When TiTa3Mo4 (space group Cmm2) (+1% biaxial strain in the (010) plane, other dimensions held) is calculated with LDA, the density of states within about 0.2 eV of the Fermi energy is 0.962 states/eV per atom.

When Au3In2Sb (space group C2/m, #12) is calculated with revTPSS, the density of states within about 0.2 eV of the Fermi energy is 0.356 states/eV per atom.

When NiCu2Be (space group P4/mmm, #123) (with the lattice vectors of NiCu2Zn) is calculated with r²SCAN, the density of states within about 0.2 eV of the Fermi energy is 0.298 states/eV per atom, the average Fermi velocity is 6.431 10⁵ m/s and the largest on-site spin moment is 0.000 Bohr magnetons.

We ran LAK on TaVCN (space group R3m, #160) and found that its density of states within about 0.2 eV of the Fermi energy is 0.429 states/eV per atom and its average Fermi velocity is 4.589 10⁵ m/s.